clean Ge(001)-(2×1), reaction GeH3CH3(g) → GeH2CH3* + H* (dissociative adsorption) at the two atoms of one dimer (bare Ge and bare Ge), slab model with a 2.56 nm² lateral cell / r2SCAN+rVV10 (remark: not checked against measurements) / E_ads of the unreacted molecule (negative = bound): -0.57 eV / energy of the product relative to the separated reactants: -1.76 eV
β-phase Si3N4 (0001) surface functionalized with NH2 at 6.0 groups/nm² and NH at 6.0 groups/nm², etch step (*N)2SiF2 + PF3(g) → (*N)SiF3 + *N(PF2) (PF3 breaking the Si-N back bond; once the site has reacted with 1 HF; the site also has a dative bond to *NH2), simulation box with 1.50 nm² in-plane area / rev-vdW-DF2//r2SCAN+rVV10 (remark: not checked against measurements) / adsorption energy ΔE_ads of the unreacted species (more negative = more strongly bound): -0.39 eV
amorphous SiO2 with an areal fluorine density of 4.1 atoms/nm², etch step (*O)SiF3 + H2O(g) → *OH + SiF3(OH)(g) (H2O breaking the last Si-O back bond; once the site has reacted with 2 HF), initial d(Si-F) = 1.56, 1.57, 1.57 Å and d(Si-O) = 1.60 Å at the reacting Si, 1.60 Å bond broken, cell area 1.45 nm² / RPBE//r2SCAN+rVV10 (remark: not checked against measurements; one patch of a glass that a learned potential made; one site of one small amorphous model; the surface is metastable, as it has a lower form) / adsorption energy ΔE_ads of the unreacted species (more negative = more strongly bound): -0.37 eV / reaction energy ΔE_r (free reactants → free products): -0.26 eV / energy of the adsorbed products relative to the separated reactants: 0.06 eV / desorption energy E_des of the volatile product: -0.32 eV
otherwise H-covered Si(001)-2×1, reaction Sb(CH3)3(g) → Sb(CH3)2* + CH3* (dissociative adsorption) at the two atoms of one dimer (bare Si and bare Si), 2.36 nm² cell / rev-vdW-DF2//r2SCAN+rVV10 (remark: not checked against measurements) / binding energy of the reactant to the surface (negative if bound): -1.36 eV / energy of reaction from isolated reactants to product: -2.86 eV
bare monoclinic ZrO2(001), etch step SF6(g) → F (on 2 Zr) + SF5 (on 1 O and 1 Zr) (SF6 breaking its S-F bond), 1.07 nm² cell / RPBE//r2SCAN+rVV10 (remark: not checked against measurements; the surface is metastable, as it has a lower form) / adsorption energy E_ads prior to reaction, with negative values for exothermic adsorption: 0.38 eV / E(product) − E(separated reactants): -1.59 eV
OH-terminated amorphous HfO2 (6.7 OH nm⁻²), reaction O-AlMeCl* + H2O → O-AlCl(OH)* + CH4 (co-reactant's ligand exchange; following O-H* + AlMe2Cl → O-AlMeCl* + CH4; the grafted Al is bonded to one O and one OH of the surface), simulation box cross-sectional area: 1.19 nm2 / rev-vdW-DF2//r2SCAN+rVV10 (remark: not checked against measurements; one patch of a glass that a learned potential made) / binding energy of the reactant to the surface (negative if bound): -0.71 eV / reaction energy after byproduct desorption, relative to the separated reactants: -1.68 eV / ΔE (separated reactants → adsorbed products, before desorption): -1.94 eV / E_des of the gas-phase product: 0.26 eV
Si0.5Ge0.5(100)-(2×1), with one H on each dimer atom, etch step (*Ge)2(*SiH)Ge• + HBr(g) → (*Ge)2(*SiH)GeBr + H(g) (the dangling bond taking Br from HBr), 1.22 nm² cell / RPBE//r2SCAN+rVV10 (remark: not checked against measurements; one random arrangement of the alloy) / adsorption energy ΔE_ads of the unreacted species (more negative = more strongly bound): -0.01 eV / reaction energy ΔE_r (free reactants → free products): 0.88 eV / energy of the adsorbed products relative to the separated reactants: 0.87 eV / desorption energy E_des of the volatile product: 0.01 eV
hydroxylated bixbyite In2O3(111) (3.4 bridging OH nm⁻²), reaction O-H* + InMe2(dmp) → O-InMe(dmp)* + CH4 (first ligand exchange; dmp = 3-dimethylaminopropyl), slab model with a 1.78 nm² lateral cell / rev-vdW-DF2//r2SCAN+rVV10 (remark: not checked against measurements; a bond of the adsorbed molecule has already changed) / E_ads of the unreacted molecule (negative = bound): -1.20 eV
clean InN(0001)-2×2 with In adatoms, reaction B(C2H5)3(g) → B(C2H5)2* + C2H5* (dissociative adsorption; B(C2H5)2 goes to the In adatom and C2H5 to the In rest atom) at an adatom and the nearest rest atom (bare In and bare In), 1.30 nm² cell / rev-vdW-DF2//r2SCAN+rVV10 (remark: not checked against measurements; its electronic state is in doubt; the path was followed in a higher electronic state; the surface has already gained unpaired spins) / E_ads of the unreacted molecule (negative = bound): -0.56 eV
bare Cu2O(111) slab, etch step CF4(g) → CF3 (near the surface, with no covalent bond to it) + F (on 1 Cu), with the surface's Cu-Cu and Cu-Cu formed (CF4 breaking its C-F bond), simulation box with 1.24 nm² in-plane area / r2SCAN+rVV10 (remark: not checked against measurements; the surface is metastable, as it has a lower form) / adsorption energy ΔE_ads of the unreacted species (more negative = more strongly bound): -0.29 eV / E(product) − E(separated reactants): 1.21 eV
hydroxylated β-Ga2O3(010) with a terminal-OH coverage of 5.8 per nm² and a bridging-OH coverage of 5.8 per nm², reaction O-H* + Ga(acac)3 → O-Ga(acac)2* + Hacac (first ligand exchange), slab model with a 1.37 nm² lateral cell / HSE06-D3(BJ)//r2SCAN+rVV10 (remark: not checked against measurements; a bond of the adsorbed molecule has already changed; that state lies past the path's highest saddle) / E_ads of the unreacted molecule (negative = bound): -1.37 eV
anatase TiO2(101), bare, reaction AlMe3 → AlMe2* + Me* (dissociative adsorption), simulation box cross-sectional area: 1.16 nm2 / rev-vdW-DF2//r2SCAN+rVV10 (remark: not checked against measurements) / binding energy of the reactant to the surface (negative if bound): -1.42 eV / energy of reaction from isolated reactants to product: -1.57 eV / E_product − E_separated reactants at the lowest-energy site found: -1.64 eV
otherwise clean GaAs(111)A with the 2×2 reconstruction, reaction AsH2C(CH3)3(g) + Cl* → AsHC(CH3)3* + HCl(g) (exchange with a surface group; the molecule's H atom bonds to the surface group's Cl atom, and the rest of the molecule stays on the surface) at a surface Ga atom, adjacent As-H group, surface supercell of 1.66 nm² / RPBE//r2SCAN+rVV10 (remark: not checked against measurements) / E_ads of the unreacted molecule (negative = bound): -0.07 eV / net reaction energy including product desorption, from separated reactants to separated products: 1.17 eV / reaction energy ΔE, separated reactants → adsorbed products (before desorption): 1.31 eV / desorption energy of the gas-phase product: -0.14 eV
bare Pt(111), reaction N2H4 → NH2* + NH2* (dissociative adsorption), 1.07 nm² cell / rev-vdW-DF2//r2SCAN+rVV10 (remark: not checked against measurements; its electronic state is in doubt) / E_ads of the unreacted molecule (negative = bound): -1.50 eV / E(product, best site found) − E(separated reactants): -1.79 eV